We ran r2SCAN+rVV10 on the reaction HfCl4* → Hf vacancy + HfCl4(g) at a top Hf atom (originally bonded to 6 F) on a-HfOF₂ (surface area of 1.39 nm² per cell) (remark: not checked against measurements; a state may be metastable; one site of one small amorphous model) and found that its E_des of the etch product is 2.40 eV.

When Ge-N scission by HF at an oxidized Ge nitride surface (aqueous, cluster model Ge(OH)₃-NHGe(OH)₃) (explicit solvation by 3 further H2O, 1 mol dm⁻³ etchant, by an associative mechanism) is calculated with ωB97M-V/C-PCM//B3LYP-D4 (remark: this method missed its lab check; the change with temperature is unreliable), the log10 of the pseudo-first-order Eyring rate constant per bond in s⁻¹ at 80 °C and 1 mol/L etchant is 5.8.

When F on O's site in wurtzite ZnO in P63mc (charge +1, no free-carrier scattering, averaged over directions) is calculated with PBEsol (partly with r2SCAN force constants) + T-matrix and Boltzmann transport (remark: the same calculation in r2SCAN missed its lab check on dopants that give free carriers; the defect's scattering is probably a little low), the phononic thermal conductivity at 300 K with 1 × 10¹⁷ defects per cubic centimeter is 46.4 W m-1 K-1, the k_L (300 K, defect conc. 1e18 cm⁻³) is 46.3 W m-1 K-1, the κ_ph (T = 300 K, n_def = 1 × 10¹⁹ cm⁻³) is 45.3 W m-1 K-1, the lattice thermal conductivity at 300 K for a defect concentration of 1 × 10²⁰ cm⁻³ is 38.8 W m-1 K-1 and the phonon heat conductivity for 1 × 10²¹ defects per cubic centimeter at 300 K is 22.2 W m-1 K-1.

When (benzene)(1,3-cyclohexadiene)ruthenium adsorbed on a full inhibitor layer of aniline (bound by aniline → C6H6N* + ½ H2; 1.9 per nm²), less one molecule per cell, on bare Ru(0001) (1.57 nm² cell, gas at 10 Pa) is calculated with transition-state theory on r2SCAN+rVV10 (remark: not checked against measurements; with estimated vibrations), the lg θ_eq for molecular adsorption at 250 °C, with no reactions considered is 0.0.

When thermal ALD of CoAl on Al/Co-terminated CoAl(110) from Co(iPr-amd)2, then Al(CH3)2Cl, then H2 (doses: 10 Pa for 2 s then 100 Pa for 10 s then 100 Pa for 10 s, with 5 s purges, iPr-amd: N,N'-diisopropylacetamidinate) is calculated with a mean-field microkinetic model on r2SCAN+rVV10//rev-vdW-DF2 (worse than guessing on published processes) (remark: this model missed its lab check; the precursor already loosens a ligand as it lands; the model has no sink for the precursor's carbon, so any that stays limits growth; no sign that the precursor is stable; the precursor may be bound too weakly, as this method favours another spin; the slab's lower magnetic state isn't used), the upper temperature limit of the ALD window (scanned from 50 to 400 °C) is 400 °C.

When the gas-phase dissociation InMe2(tBu)⁻ → InMe(tBu) + CH3⁻ is calculated with ωB97M-V//ωB97X-D3(BJ) (remark: not checked against measurements), the reaction energy for dissociation at 0 K is 3.03 eV.

We ran rev-vdW-DF2 on CO* → C* + O* on C-precovered Mo(110) (8.9 C atoms/nm²) (in-plane cell area 1.12 nm²) (remark: this method missed its lab check on clean surfaces' barriers; the surface itself rearranges; the layer rearranges into a higher form than its reference, and a lower one may exist; the layer has a lower arrangement that the search missed; may include a further rebuilding of the surface) and found that its reaction barrier measured from the adsorbed reactant is 0.75 eV and its activation energy of the reverse reaction from the separately adsorbed products is 2.40 eV.

When an In atom (bonded to 5 O; 3.79 Å from the defect) at interstitial H (charge +1; as a hydroxyl; nearest metals Ga at 2.4 Å, In at 2.5 Å, Ga at 2.5 Å, In at 2.6 Å and In at 3.3 Å) in a-InGaO (In:Ga = 3:1) is calculated with LAK on r2SCAN geometries (remark: such values missed their lab check, which had only other elements; a learned potential made the glass), the QCC C_Q for In-115 is -148 MHz.

When the dissociative attachment process e + AlHF → F + AlH⁻ in the gas phase is calculated with CCSD(T)//ωB97X-D3(BJ) (remark: not checked against measurements), the thermodynamic threshold energy at 0 K is 5.07 eV.

When a Mg atom (bonded to 4 C, and to 4 Cu of the surface) of intact adsorbed MgCp2 on bare Cu(111) (coverage 1.14 per nm²) is calculated with r2SCAN ΔSCF on r2SCAN+rVV10 geometries (remark: its lab check passed, but had no case like this; partly dissociated, with a bond stretched by over 18%; its calibration, in a metal, may not carry over; at best metastable, as a reacted form is lower), the binding energy of the Mg 2p3/2 photoemission line (zero at the Fermi level, calibrated using one measured line) is 50.02 eV.

When w-Ga₀.₇₅Sc₀.₂₅N:Al with Al at 16.7% of cation sites (fully relaxed, single Ga₂₈Sc₁₂Al₈N₄₈ SQS, single domain) is calculated with hybrid DFT (HSE06) (remark: not checked against measurements), the elastic stiffness coefficient c11 (Voigt notation) is 313 GPa, the elastic stiffness coefficient c12 (Voigt notation) is 141 GPa, the elastic stiffness coefficient c13 (Voigt notation) is 120 GPa, the elastic stiffness coefficient c33 (Voigt notation) is 268 GPa and the elastic stiffness coefficient c44 (Voigt notation) is 89 GPa.

When the reaction [CH3O]* + Ru(PhEt)(Et-chd) → [CH3O]Ru(PhEt)* + Et-chd (Ru(PhEt)(Et-chd) = (1-ethyl-1,4-cyclohexadiene)(ethylbenzene)ruthenium) at a full inhibitor layer of trimethoxy(propyl)silane (bound by Si(nPr)(OMe)3 → SiC5H13O2* + CH3O*; 1.7 per nm²) on bare TiN(100) (1.78 nm² cell) is calculated with rev-vdW-DF2//r2SCAN+rVV10 (remark: not checked against measurements; a spectator ligand has slipped on or left its metal; from a constrained structure, not a true saddle), the transition-state energy referenced to the reactants at infinite separation is 1.97 eV.

When 1L-MoS₂ on polar 1L-Al₂Se₃ (α-In₂Se₃ type) (2×2 MoS₂ on the tetrahedral side of a √3×√3 polar layer strained to match, 30° twist, P toward MoS₂) is calculated with optB86b-vdW (remark: not checked against measurements), the binding energy between the layers is 19.21 meV/Å², the interlayer separation measured between the facing planes of atoms is 3.410 Å and the out-of-plane electrostatic potential difference Δφ, vacuum above minus below is 1.679 V.

We ran ωB97X-D3(BJ) on gaseous CH2Ph (name: benzyl radical) and found that its lowest spin population on any one CH group from Hirshfeld analysis is -0.06 and its highest Hirshfeld spin population among the CH groups is 0.19.

When the polar Pca2₁ phase of HfO₂ with 6.25 cat.% La and F on 3.12% of anion sites (σ = 0, Hf₃₀La₂O₆₂F₂ SQS (one configuration), homogeneous P reversal through P4_2/nmc) is calculated with r2SCAN+rVV10 (remark: not checked against measurements; the tetragonal structure is distorted), the ferroelectric switching energy barrier is 68.6 meV per formula unit, the energy difference between the reversed and initial states at fixed dopant positions is 14.5 meV per formula unit and the half the switched polarization along c is 48.4 μC/cm2.

When the dissociative attachment process e + WCl₅(NCO) → Cl + WCl₄(NCO)⁻ in the gas phase is calculated with PBE0-D3(BJ)//ωB97X-D3(BJ) (remark: not checked against measurements), the thermodynamic threshold energy at 0 K is -1.00 eV.

When H at a vacancy trap on the Ti sublattice of RuTi in Pm3̄m (2 Ru and 2 Ti around the hydrogen atom) is calculated with RPBE on rescaled r2SCAN geometries (remark: not checked against measurements; it has a very soft mode at the vacancy, so its vibrations are rough), the zero-point-corrected vacancy binding energy E_bind of interstitial H (ZPE from r2SCAN, positive when binding is favorable) is 0.88 eV.

We ran ωB97M-V/SMD//B3LYP-D4 on the second intermediate in the aqueous cleavage of the Si-O bond of Si(OH)3-OSi(OH)3 (a cluster model of SiO2) by HF with HCl (3 further explicit waters, etchant at 1 mol/L, its parts already together, associative path; at this point: adduct) and found that its Si-O WBO (bond to leaving group) is 0.37, its intrinsic atomic orbital (IAO) charge on the Si center is 1.94 e, its leaving-oxygen IAO charge is -0.86 e and its Wiberg bond order (WBO) of the new silicon–fluorine bond is 0.53.

When tellurium replacing oxygen in monoclinic gallium oxide (3-fold Ga-coordinated O site, mean distance 1.91 Å, total magnetic moment 0 μB for q = +2 and 1 μB for q = +1) is calculated with HISS (remark: a lower electronic state was found; one charge is never the lowest (negative U); one vibration describes it poorly; such barriers missed their lab check, and real ones can be far lower), the electron capture barrier from Marcus theory (initial charge state +2) is 0.01 eV.

When SiCl₃I(ads) → SiCl₂I(ads) + Cl(ads) on HfSi(210) (Si termination, b < c < a setting) is calculated with rev-vdW-DF2 (remark: this method missed its lab check; an adsorbate has partly split; it probably has a faster way to split; no saddle was found on the path), the energy of the highest point on the proposed path relative to the adsorbed reactant is 0.02 eV.

When the reaction of adsorbed MoI₄ with adsorbed H to form adsorbed MoI₃ and adsorbed HI on the Si-terminated (110) facet of Mo₅Si₃ is calculated with optB88-vdW//rev-vdW-DF2 (remark: the same calculation in rev-vdW-DF2 missed its lab check; only an estimate, as no saddle converged), the activation energy E_a (reference: reactants adsorbed separately) is 1.52 eV.

We ran DFT-PBEsol on interstitial Ge in θ-Al2O3 in C2/m (in the lowest form on its migration path) (remark: not checked against measurements) and found that its relaxation volume in charge state 0 is 21.2 Å³.

We ran r2SCAN+rVV10 on a freestanding GaN thin film with (112̄0) orientation and 16 cation layers derived from the wurtzite structure (P63mc) (no adsorbates) (remark: not checked against measurements) and found that its layer-averaged bond length for cation layer 7 (layer 1 outermost, both faces averaged) is 1.948 Å and its layer-averaged bond length for cation layer 8 (layer 1 outermost, both faces averaged) is 1.948 Å.

When a 3-atom Co cluster on θ-TaN(0001), with a full layer of NH in the places of the next N (lowest form found, unreacted with the surface) is calculated with RPBE (remark: the same calculation in r2SCAN+rVV10 missed its lab check; an idealized termination), the E_b/n relative to isolated adatoms (positive = attractive) is 0.66 eV, the excess energy per atom relative to the bulk metal is 1.69 eV and the average binding energy per atom of the supported cluster, free-atom reference (positive = bound) is 2.66 eV.

When a Ga atom (bonded to 6 O at 1.87 to 2.12 Å; 2.5 Å into the β-Ga2O3 from the interface) in a stack of a-SiO₂/β-Ga₂O₃(2̄01) is calculated with hybrid DFT (HSE06) (remark: one small model of the interface), the ground-state IAO charge of Ga is 1.12 e.

When the splitting of SiF₃-OSiH₃ (model cluster for SiO₂) at its Si–O bond by the OH⁻ anion together with the N(CH₃)₄⁺ cation in aqueous medium (associative reaction path, 1 M etchant as a preformed complex, 3 added explicit waters) is calculated with PBE0-D3(BJ)/SMD//B3LYP-D4 (remark: this method missed its lab check; no saddle was found, so a constrained structure stands in for it; in ωB97M-V/SMD it lies below a neighboring minimum, so is no barrier from that side), the first transition-state free energy with respect to infinitely separated reactants (silicon–oxygen bond formation and hydrogen transfer, 25 °C) is 28.0 kJ mol⁻¹.

When the reaction AlH3(N(CH3)3)* → AlH3* + N(CH3)3* on Al/Ni-terminated NiAl(110) precovered with 3.2 CH2CHCH2 per nm² (in-plane cell area 0.94 nm²) is calculated with r2SCAN+rVV10//rev-vdW-DF2 (remark: the same calculation in rev-vdW-DF2 missed its lab check on clean surfaces' barriers; only an estimate, as no saddle converged), the reaction barrier measured from the adsorbed reactant is 0.58 eV and the apparent activation energy relative to the gas-phase reactant is -1.28 eV.

We ran a mean-field microkinetic model on optB88-vdW//rev-vdW-DF2 (worse than guessing on published processes) on thermal ALD of Mo₃Si on Si-terminated Mo₃Si(110) using Mo(N(CH₃)₂)4 followed by SiH₃N(CH₃)₂ (doses: 10 Pa for 2 s then 100 Pa for 10 s, with 5 s purges) (remark: this model missed its lab check; growth from the precursor alone may be false; the model has no sink for the precursor's carbon, so any that stays limits growth; saturation is unsure, as dense layers rebuild the surface; unlimited, CVD-like growth from an endless supply of gas, off the film's composition, with solid C favoured; the precursor alone deposits more if its residues can form a compound) and found that its net Mo atom uptake per ALD cycle at 200 °C is 0.24 atoms/nm², its net Si atom uptake per ALD cycle at 200 °C is 0.48 atoms/nm², its net Mo atom uptake per ALD cycle at 400 °C is 0.17 atoms/nm² and its net Si atom uptake per ALD cycle at 400 °C is 0.34 atoms/nm².

When the etch step (*Si)2(*SiH)Si(OH) + HBr(g) → (*Si)2SiBr(OH) + *SiH2 (HBr breaking the Si-Si dimer bond) on Si(100) 2×1 with each dimer OH-capped on one atom and H-capped on the other, the OH-capped atoms all on the same side of the row (surface area of 1.18 nm² per cell) is calculated with ωB97M-V//r2SCAN+rVV10 with a CCSD(T) cluster correction (remark: r2SCAN+rVV10 missed its lab check on barriers), the energy barrier from the adsorbed state is 1.18 eV, the energy of the TS referenced to the separated reactants is 0.80 eV and the E_b,rev is 1.89 eV.

When a gallium vacancy defect in zinc-blende gallium phosphide in F4̄3m (charge -1, spin 1, about C3v symmetry, nucleus: Ga with 4 P at 2.33 to 2.39 Å, 4.44 Å from the atom with the most spin, mean of 3 alike) is calculated with r2SCAN on HSE06 geometries (remark: rough, as it's sensitive to the k-mesh; the isotropic part lacks core polarization; in a test radical the isotropic part was over 25% off the all-electron value), the ⁶⁹Ga isotropic hyperfine coupling is 6.16 MHz and the axial hyperfine coupling constant b of ⁶⁹Ga (with A∥ = a + 2b) is 1.15 MHz.

When vanadium replacing titanium in anatase (titanium dioxide) (most stable configuration of each charge state) is calculated with hybrid DFT (HSE06) (remark: an unsure charge correction; the supercell may bias an open shell's anisotropy; not checked against measurements), the thermodynamic transition level ε(+1/0) relative to the valence band maximum at a hydrostatic volumetric strain of +1.5% is 2.077 eV, the thermodynamic transition level ε(+1/0) relative to the valence band maximum under +2% biaxial strain in the (001) plane is 2.100 eV and the Fermi level above E_V at which the stable charge state changes between +1 and 0, for the lowest-energy defect orientation at +1% strain under uniaxial stress along [100] is 2.077 eV.

When w-AlN:In with In at 33.3% of cation sites ((0001) film, equibiaxial strain -1%, one SQS realization, cell contents Al₃₂In₁₆N₄₈) is calculated with DFT-PBEsol (remark: the same calculation in r2SCAN+rVV10 missed its lab check), the optical dielectric constant normal to the c-axis is 5.43 and the ε∞ (E ∥ c) is 5.74.